DFT results

At the HSE06 level, FeGa3N4 (P-43m) (remark: not the ground state; doubtful: it includes the strain energy of another functional's geometry) shows an energy relative to the composition-weighted average of GaN and FeN in their F-43m forms of -117.7 meV/atom.